{"formula": "Ag₂BrI", "sg": "#160", "case": "(112̄0) surface, 8.9 Å thick film", "xc": "TPSS", "CBM depth below vacuum [eV]": 4.0}
{"formula": "CdHgS₄Zn₂", "sg": "#8", "case": "neutral Va_S (next to 3 Cd and 1 Zn), referenced to the elemental phases, 32 atoms per supercell, biaxial ε_∥ = +1% in (101̄0)", "xc": "DFT-r2SCAN", "E_form [eV]": 2.8}